When a neutral vacant nitrogen site (Va_{N}) (next to 3 Al and 1 Ga) in yttrium gallium aluminum nitride (YGaAl6N8) (space group P-42m, tetragonal) (32-atom host supercell, chemical potentials taken from the elemental phases) is calculated with OFR2 (remark: doubtful: it includes the strain energy of another functional's geometry), the energy of formation is 5.08 eV.

We ran OFR2 on a neutral Ca vacancy in CaPtN (space group P42/mmc) (24-atom cell) (remark: doubtful) and found that its average DOS within approximately ±0.4 eV of the Fermi level is 0.322 states/eV per atom.

When the (110) surface of Pt3Pd2 (space group I4/mmm) (3.9 Å film) is calculated with rev-vdW-DF2, the average DOS within approximately ±0.2 eV of the Fermi level is 1.856 states/eV per atom.

When a tungsten atom occupying a titanium lattice site (W_{Ti}) in intermetallic TiV2 (space group Fd-3m, cubic) (1 out of 8) is calculated with PBEsol, the average DOS within approximately ±0.4 eV of the Fermi level is 1.909 states/eV per atom.

We ran HSE06 on the (10-10) surface of Sc3Cu3SiGe2 (space group P-62m) (5.6 Å film) (remark: doubtful: it includes the strain energy of another functional's geometry) and found that its E_surf is 1.81 J m-2.

We ran HSE06 on strontium molybdenum carbide (SrMo8C9) (space group R3m, rhombohedral) (distant pair) and found that its average DOS within approximately ±0.4 eV of the Fermi level is 0.357 states/eV per atom.

When HfPb5O8 (space group P-4b2) (far pair) is calculated with PBEsol, the energy of the pair relative to the two isolated defects is -0.051 eV.

We ran PBEsol on Ba4SbBr5 (110) (space group C2/m, monoclinic) (14.2 Å thick film) and found that its E_surf is 0.33 J m-2.

When the (100) surface of Hf2Ir (space group I4/mmm) (8.1 Å film) is calculated with SG4, the average DOS within approximately ±0.2 eV of the Fermi level is 1.054 states/eV per atom.

When intermetallic Y3Cu (110) (space group P4/mmm, tetragonal) (9.8 Å thick film) is calculated with r2SCAN, the E_surf is 0.99 J m-2.

When LaSeO3F (010) (space group P-1, triclinic) (13.4 Å thick film) is calculated with LDA, the EA is 1.62 eV.

When intermetallic La3ZnIn2 (10-10) (space group P-3m1, trigonal) (9.4 Å thick film) is calculated with HSE06 (remark: doubtful: it includes the strain energy of another functional's geometry), the E_surf is 0.87 J m-2.

When MnNi3Te2Se2 (space group Cmm2, orthorhombic) is calculated with LDA (remark: doubtful: it includes the strain energy of another functional's geometry), the formation energy is -0.16 eV atom⁻¹.

When titanium silicide (Ti3Si) (space group Pm-3n, cubic) is calculated with r2SCAN, the a-axis length is 4.989 Å, the crystallographic density Dx is 4.593 g/cm3, the average nearest-neighbor distance is 2.568 Å and the mean nearest-neighbour (NN) distance of titanium for a coordination number of 14 is 2.899 Å.

We ran HSE06 on a potassium dopant on a rubidium site (site 1 of 2) in Rb2Mo3As3 (space group P-6m2, no. 187) (1/8 substitution) and found that its energy of substitution is 0.06 eV.

When a slab cut parallel to the (001) plane of intermetallic ScHfNi (about 8 Å thick, orientation given in the ordered crystal's axes, with lutetium in place of the outermost scandium) is calculated with HSE06, the WF is 2.88 eV.